zirconium chloride (ZrCl₄) in P2/c, no. 13
functional: rev-vdW-DF2
remark: not checked against measurements; has imaginary modes
harmonic-phonon reaction enthalpy for formation from solid Zr and Cl₂ gas (298 K, 1 bar): -1.970 eV/atom

Rh₅B₄ in P6₃/mmc, no. 194
functional: optB88-vdW//rev-vdW-DF2
remark: not checked against measurements; has imaginary modes
enthalpy of formation at 298 K (harmonic approximation): -0.348 eV/atom

alpha-vanadia in Pmmn, no. 59
functional: rev-vdW-DF2
remark: not checked against measurements; has imaginary modes
harmonic-phonon reaction enthalpy for formation from solid V and O₂ gas (298 K, 1 bar): -2.376 eV/atom

skutterudite rhodium triphosphide
functional: optB88-vdW//rev-vdW-DF2
remark: not checked against measurements
formation enthalpy at 298 K including harmonic vibrational contributions, with solid Rh and black phosphorus as reference states: -0.573 eV/atom

tungsten hemiboride (W₂B) in I4/mcm, no. 140
functional: r2SCAN+rVV10//rev-vdW-DF2
remark: not checked against measurements
enthalpy of formation at 298 K (harmonic approximation): -0.284 eV/atom

zirconium(IV) bromide (ZrBr₄) in P2/c, no. 13
functional: r2SCAN+rVV10//rev-vdW-DF2
remark: not checked against measurements; has imaginary modes
harmonic-phonon reaction enthalpy for formation from solid Zr and Br₂ gas (298 K, 1 bar): -1.819 eV/atom

molybdenum(V) chloride (MoCl₅) in P-1, no. 2
functional: optB88-vdW//rev-vdW-DF2
remark: not checked against measurements; has imaginary modes; open d shells are described poorly without a U
harmonic-phonon reaction enthalpy for formation from solid Mo and Cl₂ gas (298 K, 1 bar): -1.059 eV/atom

Al₁₃Rh₄ in C2/m, no. 12
functional: rev-vdW-DF2
enthalpy of formation at 298 K (harmonic approximation): -0.599 eV/atom

Mo4O11 in P21/c
functional: optB88-vdW//rev-vdW-DF2
remark: not checked against measurements; has imaginary modes; its phonons are doubtful
harmonic-phonon reaction enthalpy for formation from solid Mo and O₂ gas (298 K, 1 bar): -2.164 eV/atom

Pt₃Si in C2/m, no. 12
functional: rev-vdW-DF2
enthalpy of formation at 298 K (harmonic approximation): -0.496 eV/atom

V₆C₅ in P3₁12, no. 151
functional: rev-vdW-DF2
remark: not checked against measurements
enthalpy of formation at 298 K (harmonic approximation): -0.646 eV/atom

gamma-Nb₄N₃ in I4/mmm, no. 139
functional: r2SCAN+rVV10//rev-vdW-DF2
remark: not checked against measurements
harmonic-phonon reaction enthalpy for formation from solid Nb and N₂ gas (298 K, 1 bar): -1.201 eV/atom

D011 nickel trialuminide
functional: RPBE//rev-vdW-DF2
enthalpy of formation at 298 K (harmonic approximation): -0.394 eV/atom

trizinc dinitride (Zn₃N₂) in Ia-3, no. 206
functional: r2SCAN+rVV10//rev-vdW-DF2
remark: not checked against measurements
harmonic-phonon reaction enthalpy for formation from solid Zn and N₂ gas (298 K, 1 bar): -0.074 eV/atom

Zn₁₁Co₂ in I-43m, no. 217
functional: rev-vdW-DF2
remark: not checked against measurements
enthalpy of formation at 298 K (harmonic approximation): -0.085 eV/atom

Al₂₁Pd₈ in I4₁/a, no. 88
functional: rev-vdW-DF2
remark: counts from a falsely ferromagnetic state of an element
enthalpy of formation at 298 K (harmonic approximation): -0.553 eV/atom